Computed values

compound  space group  case  method  remark  result
HfSeH2  R-3m, #166  freestanding sheet, 3-layer  r²SCAN+D3(BJ)  -  orientationally averaged effective hole mass (harmonic average) 0.483 m_e
MgZn2SSe2(100)  I-4m2, #119  9.9 Å slab  HSE03  -  calculated minimum direct energy gap 2.995 eV
HfTaNb  I4mm, #107  -  HISS  -  density of states N(E) averaged over approximately EF ± 0.2 eV 1.036 states/eV per atom; avg. Fermi velocity vF 4.571 10⁵ m/s
Al2O3  Pm, #6  neutral missing Al atom (site 5 of 6), simulation box of 30 atoms  LDA  -  total magnetization of the cell 3 Bohr magnetons; largest local magnetic moment (spin contribution) 0.560 Bohr magnetons
CsBr3(010)  Pnma, #62  13.1 Å slab  HSE06  -  specific surface energy 0.05 J/m²
Sr3As2(100)  Immm, #71  9.1 Å slab  mTASK  -  E_vac − E_VBM 2.13 eV
cubic ZrV2O7  Pa-3, #205  substitutional As on the O site (next to 1 V), 1 out of 28  PBEsol  -  total magnetization of the cell 1 Bohr magnetons; largest local magnetic moment (spin contribution) 0.350 Bohr magnetons
Cd2Zn3STe4(11-20)  R3m, #160  6.5 Å slab  HSE06  -  calculated minimum direct energy gap 2.513 eV
Zr7C2N5  P-1, #2  neutral H interstitial defect, simulation box of 28 atoms  HSE06  -  density of states N(E) averaged over approximately EF ± 0.4 eV 0.246 states/eV per atom
Ag5Cu4  I4mm, #107  neutral missing Ag atom (site 4 of 5), supercell size: 36 atoms, chemical potential limit: Ag-rich  PBEsol  doubtful: it relaxed to a cell whose proportions differ from the given one's by over 8%  defect formation energy 1.07 eV
Cd4S3Te  R3m  (11-20) surface, 6.3 Å film  BLYP+D3  doubtful: it includes the strain energy of another functional's geometry  specific surface energy 0.61 J/m²
LiUN2  I41/amd  (001) surface, 5.5 Å film  r2SCAN  -  net magnetization 0.25 μB per atom
LaYTa2O8  C2  -  r2SCAN  -  mean atomic volume 13.1 Å³ per atom
1T-VSe2  P-3m1  -  HSE06+D3(BJ)  -  net magnetization 0.36 μB per atom
IrCuAl2  Cmme, #67  neutral antisite Al on the Cu sublattice, vs. pure elements, 32 atoms/cell  PBEsol  -  defect formation energy 1.38 eV
K4Ag2SbBi  Amm2, #38  -  HLE16  -  calculated widest DOS gap near the Fermi level EF 1.710 eV; calculated HOMO-LUMO gap 1.710 eV
W3MoS5Te3  P3m1, #156  substitutional Sc on the W site (site 1 of 3), 1 out of 9  optB88-vdW  doubtful: the moment doesn't fit the electron count, so bands are partly filled on this k-mesh  total magnetization of the cell 0.855 Bohr magnetons; largest local magnetic moment (spin contribution) 0.176 Bohr magnetons
In5Al3As4Sb4  R3m, #160  substitutional Se on the Sb site (site 4 of 4), 1 out of 12  MACE-MPA-0 (machine-learned potential)  -  substitutional energy -0.50 eV
HfZr3S8  R-3m, #166  freestanding sheet, 2-layer  TASK  -  E_vac − E_VBM 6.91 eV
VW8  I4/mmm  (110) surface, 13.3 Å film  PBEsol  doubtful  density of states N(E) averaged over approximately EF ± 0.2 eV 0.612 states/eV per atom
Y4CSeS2  P2/m, #10  -  LDA  doubtful: it includes the strain energy of another functional's geometry  ΔHf -1.78 eV/atom
RuPt5Pd4  P4/mmm  -  PET-OMAD-S (machine-learned potential)  -  mean atomic volume 14.6 Å³ per atom
RuB(010)  Immm, #71  4.9 Å slab  HSE06  -  E_vac − EF 5.61 eV
NiTi  Pnma  Nb substituting for Ti, 1 in 16  HSEsol  -  density of states N(E) averaged over approximately EF ± 0.4 eV 0.578 states/eV per atom